First-principles data

LDA run on Mo6TlSe8 (R-3), S replacing Se (3-fold site), 1 out of 16 finished: density of electronic states g(E) within roughly 0.4 eV on either side of the Fermi level = 0.528 states/eV per atom
BLYP run on simple cubic germanium (Pm-3m), Sn on a lattice site, 1 out of 32 finished: density of electronic states g(E) within roughly 0.4 eV on either side of the Fermi level = 0.458 states/eV per atom
optB86b-vdW run on lautite (CuAsS) finished: density of electronic states g(E) within roughly 0.4 eV on either side of the Fermi level = 0.100 states/eV per atom
LDA run on Pt4SSe7 (Pm), As substituting for Se (site 5 of 5), 14.3% As finished: density of electronic states g(E) within roughly 0.4 eV on either side of the Fermi level = 0.239 states/eV per atom
PBEsol run on cubic vanadium(II) oxide finished: density of electronic states g(E) within roughly 0.4 eV on either side of the Fermi level = 1.169 states/eV per atom
r2SCAN run on Ti6CN5 (P-1), neutral Ti monovacancy (next to 6 N), simulation box of 24 atoms finished: density of electronic states g(E) within roughly 0.4 eV on either side of the Fermi level = 0.303 states/eV per atom
revPBE run on Hf2Zr2TaNbN6 (C2) finished: density of electronic states g(E) within roughly 0.4 eV on either side of the Fermi level = 0.333 states/eV per atom
LDA run on Al2Cu (P-3m1), neutral O at an interstitial site, simulation box of 27 atoms finished: density of electronic states g(E) within roughly 0.4 eV on either side of the Fermi level = 0.270 states/eV per atom